{"compound": "monoclinic C₁₄H₁₈O₄", "space_group": "P2₁", "method": "r²SCAN+rVV10", "number of 2p electrons per carbon atom in filled states": 2.7, "DOS-weighted average of E − E_VBM over occupied C 2p states [eV]": -5.38, "number of 1s electrons per hydrogen atom in filled states": 0.7, "DOS-weighted average of E − E_VBM over occupied H 1s states [eV]": -5.46, "number of 2p electrons per oxygen atom in filled states": 4.3, "DOS-weighted average of E − E_VBM over occupied O 2p states [eV]": -4.61}
{"compound": "tetragonal Rh₂SmGe₂", "space_group": "I4/mmm", "method": "r²SCAN", "number of 4p electrons per germanium atom in filled states": 2.8, "barycentre of the filled part of the Ge 4p band referenced to the Fermi energy [eV]": -3.86}
{"compound": "monoclinic NpScSr₂O₆", "space_group": "P2₁/c", "method": "r²SCAN+U", "number of 2p electrons per oxygen atom in filled states": 4.9, "DOS-weighted average of E − E_VBM over occupied O 2p states [eV]": -3.11}
{"compound": "trigonal MgLa₃P₂N₆", "space_group": "P-3m1", "method": "r²SCAN", "number of 2p electrons per nitrogen atom in filled states": 4.2, "barycentre of the filled part of the N 2p band referenced to the Fermi energy [eV]": -3.16}